a-Ga-Zn-O (cation ratio Ga:Zn = 1:5), Ga atom (bonded to 4 O at 1.78 to 1.96 Å), undefected host, quenched structure no. 1; HSE06 on r2SCAN geometries (remark: such values missed their lab check; a learned potential made the glass); ⁷¹Ga quadrupolar coupling constant C_Q: 29.5 MHz
amorphous In-Ga-Zn oxide (In:Ga:Zn = 5:1:3), Ga atom (bonded to 4 O; 2.61 Å from the defect) at interstitial H (charge +1; as a hydroxyl; nearest metals In at 2.3 Å, In at 2.5 Å, In at 2.6 Å, Ga at 2.6 Å and In at 3.2 Å); DFT-r2SCAN (remark: such values missed their lab check; a learned potential made the glass); ⁷¹Ga quadrupolar coupling constant C_Q: 14.2 MHz; EFG tensor asymmetry: 0.70